europium indium oxide (EuIn2O4) (Fd-3m, no. 227) / r²SCAN+rVV10 / calculated least direct gap 0.34 eV
strontium manganese oxide (SrMn3O6) (P-31m, no. 162) / r2SCAN / density 4.55 g/cm³ / energy above competing phases 111 meV/atom / cohesive energy 5.11 eV/atom